First-principles data

Crystal	Symmetry	System	Method	Remark	Result
orthorhombic ordered Zn0.5Cd0.25Hg0.25S0.75Se0.25	Amm2, no. 38	+2.25% equibiaxial strain in (100)	PET-OMat-S (machine-learned potential)	without LO-TO splitting	highest optical phonon frequency at Γ 269 cm-1
triclinic In3ZnPTe3Se	P1, no. 1	-	BEEF-vdW	-	mean atomic volume 32.3 Å³ per atom
PtSeTe	C2/m	+1.5% shear strain between [010] and [001]	HSE06+D3(BJ)	-	density of electronic states g(E) within roughly 0.2 eV on either side of the Fermi level 0.269 states/eV per atom; energy difference ΔE with respect to the unstrained lattice 1.062 meV per atom; shear stress σs 1.059 GPa
tetragonal Cu8Ru	I4/mmm, no. 139	-	GFN1-xTB (tight binding)	-	lowest zone-centre optic mode frequency (negative when imaginary) 76.22 cm-1
cubic GaCuNiRh	F-43m, no. 216	-	PET-OMat-S (machine-learned potential)	without LO-TO splitting	highest optical phonon frequency at Γ 232 cm-1
tetragonal SnPtPd2	P4/mmm, no. 123	under biaxial strain of -4.5% in the (001) plane, other dimensions fixed	DFT-PBEsol	doubtful: the average over energy may be far from the value at the Fermi level itself, and can even change the other way	density of electronic states g(E) within roughly 0.2 eV on either side of the Fermi level 0.280 states/eV per atom
cubic Co3Ni	Pm-3m, no. 221	using the MoCo3 cell parameters	DFT (LDA)	-	magnetic moment per atom 1.39 Bohr magnetons per atom
trigonal WTaSi2C4	P3m1, no. 156	-	PET-OMAD-S (machine-learned potential)	-	lowest zone-centre optic mode frequency (negative when imaginary) 44.13 cm-1
ScAgSe2	P2/m	-	vdW-DF2	-	electron band mass 0.80 m_e
In2GaP2Sb	I-4m2	at 2 GPa	DFT-r2SCAN	without LO-TO splitting	highest optical phonon frequency at Γ 327 cm-1
cubic InNaRbKF6	F-43m, no. 216	-	DFT-r2SCAN	-	mean atomic volume 15.9 Å³ per atom
AgGa2AsTe2	I-4m2	-	DFT-PBEsol	without LO-TO splitting	highest optical phonon frequency at Γ 243 cm-1